First-principles data

Crystal	Case	Method	Isotropic ¹⁷O hyperfine coupling a [MHz]	Axial ¹⁷O hyperfine coupling b (A∥ = a + 2b) [MHz]	Quadrupole coupling eQVzz/h of ¹⁷O [MHz]	Net spin on the atom (in its Voronoi cell) [electrons]
theta-Al₂O₃	H–Hf defect pair (Hᵢ–Hf_Al), charge -1, spin 1/2, on the Al site with 6 O at a mean 1.93 Å, about Cs symmetry, nucleus: O with 2 Al at 1.75 Å and 1 Hf at 2.16 Å, 2.16 Å from the atom with the most spin	PBEsol on HSE06 geometries	-29.6	-2.37	3.32	0.027